DFT results

C20H28MnNa2O26 [#12]; r2SCAN+U+rVV10; heat of formation -0.95 eV/atom
Cs2S2O3 [P21/c]; DFT-r2SCAN; closest S–O contact distance 1.48 Å; closest S–S contact distance 2.02 Å; closest Cs–O contact distance 3.05 Å